First-principles data

hybrid DFT (HSE06) predicts that trigonal AlWV in P3m1 has a calculated band gap Eg of 0.00 eV.
DD-PBE0 gives monoclinic benzene (C6H6) (ε_biax = -3% in the (001) plane) a calculated band gap Eg of 6.98 eV.
DFT (r2SCAN) gives PbSnTe2 in Pmm2 (remark: doubtful: the cells may differ in a second way, such as a distortion that only some of them made, so their differences needn't come from the stated change) a calculated band gap Eg of 0.49 eV.
OFR2 gives tetragonal chrome carbide in P4/mbm a calculated band gap Eg of 0.00 eV. Measurements on Cr3C2 (Pnma) find a band gap of 0 eV (metallic, no gap).
MS0 predicts that cubic SnCdLi2 in F-43m has a calculated band gap Eg of 0.00 eV.
DFT-LDA gives a freestanding sheet of SnSiS2Se2 a calculated band gap Eg of 0.48 eV.
DSH gives monoclinic MgSr2Br6 in C2/m a calculated band gap Eg of 5.69 eV.
r2SCAN+rVV10 predicts that orthorhombic potassium aluminate in Pbca has a calculated band gap Eg of 4.93 eV.
hybrid DFT (HSE06) predicts that YHf2Al4 in I4/mmm (+1.6% biaxial strain in the (001) plane, other dimensions held) has a calculated band gap Eg of 0.00 eV.
evGW0@r2SCAN gives paraelectric lithium tantalate (strained +2.25% in shear between [0001] and [1-100]) a calculated band gap Eg of 4.92 eV. Measurements on unstrained LiTaO3 (R3c) find a band gap of 4.7 eV.
B3LYP predicts that monoclinic Hg2Cd5STe6 in Cm has a calculated band gap Eg of 1.13 eV.
hybrid DFT (HSE06) predicts that La2FeIr4Ge3 in P-4m2 (remark: not the ground state) has a calculated band gap Eg of 0.00 eV.